Within r2SCAN+rVV10, Ba₂ZrO₄(001) (I4/mmm)/Bi₂Se₃(0001) (R-3m) is found to have a work of separation of 0.337 J/m², a shortest distance across of 3.07 Å and an interface dipole of -0.943 eV.
Within r2SCAN+rVV10, P4/mmm Ca3BN3(110) on P4/nmm LaCuOSe(101) is found to have a work of separation of 0.976 J/m², a shortest distance across of 1.93 Å and an interface dipole of -0.110 eV.
Within HSE06 + spin-orbit coupling, the interface of Al₀.₇₅Ga₀.₂₅N with Al₀.₃₇₅Ga₀.₆₂₅N grown on AlN(0001) is found to have an electron barrier from the first layer into the second of -0.513 eV, a calculated first layer's gap of 5.04 eV and a calculated second layer's gap of 4.13 eV.
Fm-3m SrF2(111) on R-3m Sb2Te3(0001) was studied in r2SCAN+rVV10 with HSE06 band edges, where its valence offset (film less substrate) equals -4.35 eV and its conduction offset (film less substrate) equals 4.51 eV.
Li₂O(111) covered by Fe(110) was studied in r2SCAN+rVV10, where its spacing equals 2.48 Å.
Within r2SCAN, Ho/InGaP₂(001) is found to have an interface energy of -3.76 J/m².
Within r2SCAN+rVV10, TiN(100) (Fm-3m)/SrSi₆N₈(100) (Imm2) is found to have a shortest distance across of 1.80 Å and an interface dipole of -2.06 eV.
Within r2SCAN+rVV10, MgSiN₂(010) (Pna2₁)/ScNbO₄(010) (P2/c) is found to have a work of separation of 2.17 J/m², a shortest distance across of 1.77 Å and an interface dipole of 0.563 eV.
Fm-3m Ag(100) on Fm-3m Ba2MgWO6(100) was studied in r2SCAN+rVV10 (remark: this method failed a lab check: work of separation), where its work of separation equals 0.946 J/m².
Within r2SCAN+rVV10, CoSi(100) (P2₁3)/Ba₂PdF₆(100) (Cmce) (remark: this method failed a lab check: work of separation) is found to have a work of separation of 1.04 J/m².
Within r2SCAN+rVV10 with HSE06 band edges, P-1 In4Sn3O12(001) on R-3m NaHoS2(0001) (remark: 4f levels left out) is found to have a valence offset (film less substrate) of -2.06 eV and a conduction offset (film less substrate) of -2.39 eV.
V₃Ge(100) (Pm-3n)/Al(110) (Fm-3m), lattice match 3 was studied in r2SCAN+rVV10, where its work of separation equals 3.52 J/m², its shortest distance across equals 2.51 Å and its contact potential equals -0.438 eV.